Simulation summary

| Compound | System | Method | Remark | Result |
|---|---|---|---|---|
| F-43m phase of GaSb with S-for-Sb substitution at 6.25% of the Sb positions (doping level 1.1×10²¹ cm⁻³) | without spin-orbit coupling, r2SCAN+rVV10 cell size and shape kept as before doping, periodically spaced neutral dopants | HSE06 on r2SCAN geometries | not checked against measurements | dopant scattering potential for electrons (rms matrix element times cell volume, between states 1.03 Å⁻¹ apart and 0.17 eV from the band edge) 100 eV Å³ |
| InN (hexagonal, P63mc) with 6.25% C occupancy on the In site (2.0×10²¹ cm⁻³) | neutral dopants in periodic images, cell of undoped host at r2SCAN, Cs, no SOC | TASK on r2SCAN geometries | not checked against measurements; the host is distorted throughout the cell | dopant scattering potential for electrons (rms matrix element times cell volume, between states 0.55 Å⁻¹ apart and 1.44 eV from the band edge) 61 eV Å³ |
| Zn2SnO4 (P4122) with Si on 3.12% of the Zn sites (7.7×10²⁰ cm⁻³) | periodic array of neutral dopants, site beside 4 O, at the undoped r2SCAN lattice, site symmetry 2, no spin-orbit coupling | TASK on r2SCAN geometries | not checked against measurements; another form is close in energy, and other methods may prefer it | dopant scattering potential for electrons (rms matrix element times cell volume, between states 0.63 Å⁻¹ apart and 1.11 eV from the band edge) 100 eV Å³ |
| F-43m GaAs host with aluminum incorporated at 1.56% of the gallium lattice positions (3.4×10²⁰ cm⁻³) | periodic dopants in charge state q = 0, undoped lattice parameters from r2SCAN, w/o SOC | r2SCAN | not checked against measurements | dopant scattering potential for electrons (rms matrix element times cell volume, between states 0.96 Å⁻¹ apart and 0.43 eV from the band edge) 27 eV Å³ |
| Ia-3 phase of In2O3 with hydrogen incorporated at 1.04% of its oxygen sites (4.8×10²⁰ dopants per cm³) | periodic dopants in charge state q = 0, undoped lattice parameters from r2SCAN, w/o SOC | r2SCAN | not checked against measurements | dopant scattering potential for electrons (rms matrix element times cell volume, between states 0.54 Å⁻¹ apart and 0.99 eV from the band edge) 160 eV Å³ |
| α-Ga2O3:Sn (R-3c) with Sn_Ga on 6.25% of Ga sites, 2.6×10²¹ cm⁻³ | periodic dopants in charge state q = 0, undoped lattice parameters from r2SCAN, w/o SOC | HSE06 on r2SCAN geometries | not checked against measurements | dopant scattering potential for electrons (rms matrix element times cell volume, between states 0.86 Å⁻¹ apart and 1.91 eV from the band edge) 110 eV Å³ |
| F-43m InAs host with scandium incorporated at 1.56% of the indium lattice positions (2.8×10²⁰ cm⁻³) | without spin-orbit coupling, r2SCAN+rVV10 cell size and shape kept as before doping, periodically spaced neutral dopants | LAK on r2SCAN geometries | not checked against measurements | dopant scattering potential for electrons (rms matrix element times cell volume, between states 0.45 Å⁻¹ apart and 1.25 eV from the band edge) 130 eV Å³ |
| cubic SrTiO3 (Pm-3m) with Sn on 6.25% of the Ti sites (1.0×10²¹ cm⁻³) | periodic array of neutral dopants, at the undoped r2SCAN lattice, no spin-orbit coupling | LAK on r2SCAN geometries | not checked against measurements; forms that distort the whole host were lower | dopant scattering potential for electrons (rms matrix element times cell volume, between states 0.80 Å⁻¹ apart and 0.09 eV from the band edge) 120 eV Å³ |